We ran DFT (LDA) on CrVZrN3 (P3m1) and found that its lowest optical phonon frequency at Γ (imaginary shown as negative) is 142.1 cm^-1.
We ran r²SCAN+rVV10 on OsS2Br12 (C2/m) (at 0.5 GPa) and found that its largest local spin magnetic moment μ_spin is 1.291 μ_B.
We ran PET-MAD-S 1.6 (machine-learned potential) on Rh7Ag (Fm-3m) (-1.2% biaxial strain in the (001) plane) and found that its strain energy per atom is 4.553 meV atom⁻¹ and its ⟨σ_∥⟩ (tension positive) is -4.336 GPa.
When Ta2Cr (I4/mmm) is calculated with DFT (r2SCAN), the DOS near E_F (about ±0.2 eV) is 1.118 states/eV per atom and the mean Fermi velocity ⟨v_F⟩ is 3.808 10⁵ m/s.
We ran HSE12 on CuTa2Sb3 (P-4m2) and found that its calculated electronic band gap is 0.0 eV.
We ran hybrid DFT (HSE06) on ZrNi3Ge2Si2 (Pm) (+3.6% shear strain between [010] and [100]) and found that its DOS near E_F (about ±0.2 eV) is 0.257 states/eV per atom, its strain energy per atom is 3.636 meV atom⁻¹ and its shear stress σ_s is 2.249 GPa.
When Ti5Co6Ni (Immm) (at 1.5 GPa) is calculated with DFT-PBEsol, the atomic volume is 12 A^3/atom.
We ran DFT (LDA) on Ba2PtFeZn6 (Fm-3m) (at 8 GPa) and found that its DOS near E_F (about ±0.2 eV) is 0.493 states/eV per atom.